DFT results

According to MACE-MPA-0 (machine-learned potential), Sc3In2N5 (R3m) has a Hill-averaged shear modulus G_H of 41.79 GPa, an E_VRH of 112.6 GPa, a C11 of 200.6 GPa, a C12 of 100.5 GPa, a C13 of 81.88 GPa and a C33 of 179.7 GPa.
At the MACE-MPA-0 (machine-learned potential) level, Mg5TaO6 (C2/m) shows a Hill-averaged shear modulus G_H of 93.86 GPa, an E_VRH of 243.2 GPa, a Poisson's ratio from the Hill-averaged bulk and shear moduli of 0.296, a longitudinal sound velocity v_l (polycrystalline) of 7.704 km/s, a v_t (polycrystal) of 4.149 km/s and a Debye temperature from elastic constants of 637.7 K.